According to r2SCAN ΔSCF, an O atom (neighbours In at 2.09 Å (which has 5 O), In at 2.12 Å (4 O), In at 2.23 Å (6 O), In at 2.47 Å (7 O); 2.52 Å from the defect) at an O vacancy (charge 0; the missing O was bonded to 3 In; nearest metals In at 1.8 Å, In at 1.9 Å, In at 2.5 Å, In at 3.2 Å and Zn at 3.5 Å) in amorphous In-Ga-Zn oxide (In:Ga:Zn = 2:1:2) (remark: not checked against measurements; a learned potential made the glass) has an E_B(O 1s) − ⟨E_B(O 1s, defect-free film)⟩ of 0.05 eV.
At the r2SCAN ΔSCF on HSE06 geometries level, an O atom (bonded to 2 Si at 1.62 to 1.64 Å with an angle of 148°; 4.3 Å from the defect's centre; 1.0 Å into the amorphous SiO2 from the interface) at interstitial H (charge +1; 2.6 Å into the Si from the interface) in a stack of SiO2/Si(111) (remark: atoms' shifts narrowly missed their lab check; one small model of the interface) shows an O 1s core-level shift relative to the same atom in the defect-free structure of 0.34 eV.
At the PBEsol ΔSCF on r2SCAN+rVV10 geometries level, an O atom (bonded to H and C; donating an H bond to F) of intact adsorbed HCOOH on fluorinated monoclinic HfO2(-111) with a surface F density of 18.3 × 10¹⁴ cm⁻² (coverage 0.76 per nm²) (remark: not checked against measurements; the surface is metastable, as it has a lower form; a bond of the surface opens) shows an O 1s CLS vs. gaseous HCOOH (O site bonded to H and C) of 0.10 eV.
At the PBEsol ΔSCF on HSE06 geometries level, an O atom (bonded to 3 Al at 1.72 to 1.96 Å; 3.1 Å from the defect's centre; 5.2 Å into the amorphous Al2O3 from the interface) at an O vacancy (charge -2; 4.4 Å into the amorphous Al2O3 from the interface) in a stack of amorphous Al2O3 film on amorphous SiO2 (remark: atoms' shifts narrowly missed their lab check; one small model of the interface; includes a wider rearrangement of the stack) shows an O 1s core-level shift relative to the same atom in the defect-free structure of 0.08 eV, an initial-state part of the defect-induced O 1s BE shift (same atom, with vs. without the defect) of 0.26 eV and a core-hole screening contribution to the O 1s shift with respect to the same atom in the absence of the defect of -0.18 eV.
At the r2SCAN ΔSCF level, an O atom (neighbours Ga at 1.95 Å (which has 4 O), In at 2.22 Å (5 O), In at 2.25 Å (6 O), In at 2.47 Å (5 O); 3.87 Å from the defect) at interstitial H (charge -1; as H on metal; nearest metals Ga at 1.5 Å, Ga at 1.9 Å, Ga at 3.1 Å, Ga at 3.6 Å and In at 3.8 Å) in amorphous InGaZnO_x (In/Ga/Zn molar ratio 2/3/1) (remark: not checked against measurements; a learned potential made the glass; usually not the lowest form at this charge; includes a lasting rearrangement of the glass; without the cell's charged background, about 0.2 eV higher per unit of positive charge) shows an E_B(O 1s) − ⟨E_B(O 1s, defect-free film)⟩ of -0.28 eV.
According to LAK ΔSCF on r2SCAN geometries, an O atom (of a hydroxyl; neighbours Zn at 1.97 Å (which has 4 O), Zn at 2.18 Å (4 O), In at 2.20 Å (6 O); H at 0.974 Å; 0.97 Å from the defect) at interstitial H (charge -1; as a hydroxyl; nearest metals Zn at 2.5 Å, Zn at 2.6 Å, In at 2.7 Å, Ga at 3.0 Å and Zn at 3.0 Å) in amorphous In-Ga-Zn oxide (In:Ga:Zn = 1:3:6) (remark: a learned potential made the glass; it may ionize in a larger cell; metals trap two of the electrons, and in HSE06 such forms are almost never as stable as charge +1; includes a lasting rearrangement of the glass; without the cell's charged background, about 0.2 eV higher per unit of positive charge) has an E_B(O 1s) − ⟨E_B(O 1s, defect-free film)⟩ of 1.31 eV.
At the r2SCAN ΔSCF level, an O atom (neighbours Ga at 1.83 Å (which has 4 O), In at 2.12 Å (5 O), In at 2.15 Å (5 O); 4.0 Å from the defect) at an O vacancy holding one H (charge +1; as H on metal; the missing O was bonded to 3 In; nearest metals In at 2.0 Å, In at 2.1 Å, In at 2.3 Å, Zn at 3.1 Å and In at 3.1 Å) in amorphous-phase InGaZnO4 (remark: not checked against measurements; a learned potential made the glass; without the cell's charged background, about 0.2 eV higher per unit of positive charge) shows an E_B(O 1s) − ⟨E_B(O 1s, defect-free film)⟩ of -0.17 eV.
According to r2SCAN ΔSCF on r2SCAN+rVV10 geometries, an O atom (in a molecule with no bond to the surface; bonded to C; accepting 2 H bonds from O) of intact adsorbed HCOOH on silanol-terminated SiO2 (α-cristobalite, (101) face) with 4.9 single ≡Si–OH sites per nm² (coverage 0.61 per nm²) (remark: not checked against measurements) has an O 1s CLS vs. C-bonded O in gas-phase HCOOH of -0.15 eV, an initial-state O 1s chemical shift referenced to C-bonded O in the free HCOOH molecule of 0.92 eV and a final-state relaxation contribution to the O 1s chemical shift from oxygen bonded to carbon in the free HCOOH molecule of -1.07 eV.